Computed values

When HfMnAu4 [#12] is calculated with r²SCAN, the absolute local spin moment on Mn including SOC is 4.28 Bohr magnetons and the net spin magnetisation including spin-orbit coupling is 4.44 μB per formula unit.
When CrAm3N5 [I4/mcm] is calculated with r²SCAN, the absolute local spin moment on Cr including SOC is 0.53 Bohr magnetons and the net spin magnetisation including spin-orbit coupling is 17.51 μB per formula unit.
We ran r²SCAN+rVV10 on K2PbNp3S8 [#160] and found that its absolute local spin moment on Np including SOC is 2.74 Bohr magnetons.
When K4UNp3S8 [#166] is calculated with r²SCAN+rVV10, the absolute local spin moment on U including SOC is 2.37 Bohr magnetons, the absolute local spin moment on Np including SOC is 3.52 Bohr magnetons and the net spin magnetisation including spin-orbit coupling is 14.50 μB per formula unit.
When La5Ta2O12 [#12] is calculated with r²SCAN, the absolute local spin moment on Ta including SOC is 0.16 Bohr magnetons.
We ran r²SCAN+rVV10 on Cs4PaSe4 [I-42m] and found that its absolute local spin moment on Pa including SOC is 0.73 Bohr magnetons and its net spin magnetisation including spin-orbit coupling is 0.95 μB per formula unit.
When EuCuCmTe3 [#63] is calculated with r²SCAN+rVV10, the absolute local spin moment on Eu including SOC is 6.87 Bohr magnetons, the magnitude of the Cm spin magnetic moment with spin-orbit coupling is 6.65 Bohr magnetons and the net spin magnetisation including spin-orbit coupling is 6.96 μB per formula unit.
We ran r²SCAN on Mn2Pd3Pt4 [C2/m] and found that its absolute local spin moment on Mn including SOC is 4.08 Bohr magnetons.
When Fe2Ni5Ir [#55] is calculated with r²SCAN, the absolute local spin moment on Fe including SOC is 3.19 Bohr magnetons, the absolute local spin moment on Ni including SOC is 0.82 Bohr magnetons, the absolute local spin moment on Ir including SOC is 0.60 Bohr magnetons and the net spin magnetisation including spin-orbit coupling is 10.54 μB per formula unit.
We ran r²SCAN on YbHf2Ir3 [#123] and found that its absolute local spin moment on Yb including SOC is 0.21 Bohr magnetons.
We ran r²SCAN on Ni8Pt2Sb [#12] and found that its absolute local spin moment on Pt including SOC is 0.29 Bohr magnetons and its net spin magnetisation including spin-orbit coupling is 4.59 μB per formula unit.
When K2PaSi3O9 [#176] is calculated with r²SCAN, the absolute local spin moment on Pa including SOC is 0.75 Bohr magnetons.